- La(111) on La2O3(0001) (A-type sesquioxide structure): r2SCAN+rVV10 interface spacing 2.25 Å
- cubic hafnium oxide (110) (distorted by relaxation)/hexagonal titanium(0001): r2SCAN+rVV10 (remark: an idealized interface; this method failed its lab check) inverse interface capacitance (electronic response only) -2.1 m²/F, clamped-ion equivalent oxide thickness change ΔEOT -0.7 Å